Simulation summary

We ran DFT (PBE) on NaNiS2 (space group C2/c, #15) (remark: doubtful: it includes the strain energy of another functional's geometry) and found that its E_form is -0.50 eV atom⁻¹.
We ran PET-OMat-S (machine-learned potential) on PtNiGe2 (space group P21/m, #11) and found that its E_form is -0.38 eV atom⁻¹.
We ran AM05 on Ir2NiSi6 (space group I4/mmm, #139) (remark: doubtful: it includes the strain energy of another functional's geometry) and found that its E_form is -0.56 eV atom⁻¹.
When LiRu2Tl (space group I4/mmm, #139) is calculated with DFT (PBE), the E_form is 0.43 eV atom⁻¹.
When Cu2CdHfO4 (space group I4mm, #107) is calculated with MS2 (remark: doubtful: it includes the strain energy of another functional's geometry), the E_form is -1.25 eV atom⁻¹.
We ran PET-OMat-S (machine-learned potential) on Fe3Co3Zn2C2 (space group P4mm, #99) and found that its E_form is -0.03 eV atom⁻¹.
When Ca6As3Br2Cl (space group P31m, #157) is calculated with r2SCAN meta-GGA, the E_form is -1.83 eV atom⁻¹.
We ran PET-MAD-S 1.6+D3(BJ) (machine-learned potential) on YScInN3 (space group Pmmm) and found that its E_form is -1.43 eV atom⁻¹.
When GaS (P63/mmc) is measured, the formation enthalpy is -46.4 kcal/mol (298 K, combustion calorimetry). When β-gallium(II) sulfide is calculated with PET-MAD-S 1.6 (machine-learned potential) (remark: doubtful: it includes the strain energy of another functional's geometry), the E_form is -0.80 eV atom⁻¹.
When CuInC2O6 (space group R-3, #148) is calculated with DFT (PBEsol), the E_form is -1.27 eV atom⁻¹.
We ran vdW-DF-cx on BaSnHf2O6 (space group P4/mmm, #123) (remark: doubtful: it includes the strain energy of another functional's geometry) and found that its E_form is -3.17 eV atom⁻¹.
In the lab, Na2S3 (phase not stated) shows a formation enthalpy of -103.4 kcal/mol (298 K). When sodium trisulfide (space group Cmc21, #36) is calculated with DFT (PBEsol), the E_form is -0.70 eV atom⁻¹.
When RbLiFBr (space group R3m, #160) is calculated with DFT (PBEsol), the E_form is -2.09 eV atom⁻¹.
We ran revPBE on Pb3C2Ge (space group I-4m2, #119) and found that its E_form is 0.83 eV atom⁻¹.
When ZrAg5 (space group F-43m) is calculated with DFT (PBE), the E_form is 0.07 eV atom⁻¹.
We ran DFT (PBEsol) on Rb2CdSe2O6 (space group R-3m, #166) (remark: doubtful: it includes the strain energy of another functional's geometry) and found that its E_form is -1.33 eV atom⁻¹.
When Y2CO (space group R-3m, #166) is calculated with DFT-LDA (remark: doubtful: it includes the strain energy of another functional's geometry), the E_form is -1.97 eV atom⁻¹.
As measured, AlH3 (hexagonal, R-3c) has a formation enthalpy of -2.73 kcal/mol (298.15 K, decomposition calorimetry). We ran PBE+D3(BJ) on α′-alane (remark: doubtful: it includes the strain energy of another functional's geometry) and found that its E_form is -0.02 eV atom⁻¹.
In experiments on CoPt (P4/mmm), the formation enthalpy is -26.8 kJ/mol (ordered). We ran optB88-vdW on Bh-ordered CoPt (remark: doubtful: it includes the strain energy of another functional's geometry) and found that its E_form is 0.00 eV atom⁻¹.
We ran DFT (PBE) on Hf5MnBi2 (space group I4/mcm) and found that its E_form is -0.17 eV atom⁻¹.
We ran r2SCAN meta-GGA on cubic SbRb3 and found that its E_form is -0.50 eV atom⁻¹.
When V2SnGe (space group Pmmm) is calculated with WC (remark: doubtful: it includes the strain energy of another functional's geometry), the E_form is 0.11 eV atom⁻¹.
When Ga2InN3 (space group P-3m1, #164) is calculated with r2SCAN meta-GGA, the E_form is -0.03 eV atom⁻¹.
We ran MS2 on In2GaAlP4 (space group P3m1, #156) (remark: doubtful: it includes the strain energy of another functional's geometry) and found that its E_form is -0.36 eV atom⁻¹.
When InGaNAs (space group P3m1, #156) is calculated with DFT (PBE), the E_form is 0.17 eV atom⁻¹.
We ran PET-MAD-S 1.6 (machine-learned potential) on Ag2InScF6 (space group Fm-3m, #225) and found that its E_form is -2.36 eV atom⁻¹.
We ran DFT (PBEsol) on Cs2PbSnI6 (space group P4/m, #83) and found that its E_form is -1.16 eV atom⁻¹.
We ran PET-OMat-S (machine-learned potential) on ordered InP0.875Sb0.125 (space group Cm, #8) and found that its E_form is -0.19 eV atom⁻¹.
When Hf2VRh (space group P4/mmm, #123) is calculated with MACE-MPA-0 (machine-learned potential), the E_form is -0.44 eV atom⁻¹.
We ran SevenNet-l3i5 (machine-learned potential) on ordered Sn0.5Si0.5C (space group P3m1, #156) (P3m1 atomic arrangement with 38% mixed pairs) and found that its E_form is 0.40 eV atom⁻¹.
We ran PW91 on MoWO5 (space group Amm2, #38) (remark: doubtful: it includes the strain energy of another functional's geometry) and found that its E_form is -2.15 eV atom⁻¹.
When LuGaO3 (space group C2/m) is calculated with MACE-MPA-0 (machine-learned potential), the E_form is -2.83 eV atom⁻¹.